Computed values

tricopper silicide (space group P2/m), with the lattice vectors of Pt₃Si by LDA → density of states within about 0.4 eV of the Fermi level 0.376 states/eV per atom